{"compound": "the reaction CH3C(CH2)CH2* → tmm* + H* on Al-terminated θ-CuAl2(001)", "system": "tmm: trimethylenemethane", "method": "optB88-vdW//rev-vdW-DF2", "remark": "not checked against measurements", "reaction energy for separately adsorbed reactants and products [eV]": -0.24}
{"compound": "SiH(CH3)3 on Mo(110)", "method": "optB88-vdW//rev-vdW-DF2", "remark": "the same calculation in rev-vdW-DF2 missed its lab check; some starts fell apart, so it may be short-lived", "ΔE_ads (negative for stable adsorption) [eV]": -0.48, "formation energy relative to CH4(g), SiH4(g) and H2(g) [eV]": 0.19}
{"compound": "the gas-phase reaction Ta((CH3)3CN)(N(CH3)2)3 → Ta(N(CH3)2)3 + (CH3)3CN", "method": "a collision-limit estimate on CCSD(T)//PBE0-D3(BJ) with Lindemann falloff", "remark": "not checked against measurements; a species has a lower, rearranged form; the products need a change of spin", "upper bound on the rate constant as log10(k/s⁻¹), 300 °C, 100 Pa N2": -34.5}
{"compound": "symmetric [1-100] tilt GB on the (11-25) plane in hcp Os", "method": "RPBE", "remark": "the same calculation in r2SCAN missed its lab check", "interfacial energy of the grain boundary [J m-2]": 2.449}
{"compound": "fcc-Rh(111)/bcc-W(110) (2 ML)/fcc-Rh(111) junction", "system": "stack listed bottom to top, 6:5:6 surface unit cells, maximum strain 2.6%, twist between close-packed rows of successive crystals 19° then 19°, leads aligned", "method": "r²SCAN", "remark": "an idealized interface", "layer spacing where the lower rhodium meets the tungsten [Å]": 2.24, "shortest Rh–W bond length between the bottom Rh and the W film [Å]": 2.44}
{"compound": "amorphous oxide of Ga and Zn in the atomic ratio 1:5", "system": "O atom (bonded to 1 Ga and 3 Zn; 3.27 Å from the defect) at an O vacancy holding two H (charge 0; as two H on metals; the missing O was bonded to 2 Ga and 1 Zn; nearest metals Ga at 1.7 Å, Zn at 1.9 Å, Ga at 2.9 Å, Zn at 3.4 Å and Zn at 3.6 Å)", "method": "HSE06 on r²SCAN geometries", "remark": "such values missed their lab check; a learned potential made the glass; includes a lasting rearrangement of the glass", "nuclear quadrupole coupling constant C_Q of ¹⁷O [MHz]": -2.11}
{"compound": "the gas-phase reaction Co(dmap)2 → Co(dmap) + dmap", "system": "dmap: 1-dimethylamino-2-propoxo", "method": "a collision-limit estimate on ωB97M(2)//PBE0-D3(BJ)", "remark": "not checked against measurements; far from the other functionals", "log10 of an upper bound on the high-pressure rate constant in s⁻¹ at 200 °C": -34.3, "log10 of an upper bound on the high-pressure rate constant in s⁻¹ at 300 °C": -24.4, "log10 of an upper bound on the high-pressure rate constant in s⁻¹ at 400 °C": -17.4}
{"compound": "bare W(110)", "system": "reaction MoCl5 → MoCl4* + Cl* at a full inhibitor layer of aniline (bound by aniline → C6H6N* + ½ H2; 2.0 per nm²), less one molecule per cell,, 1.48 nm² cell", "method": "r²SCAN+rVV10", "Bader charge on the reacting Mo atom in the transition state [e]": 1.09, "Bader charge on the reacting Cl atom in the transition state [e]": -0.62}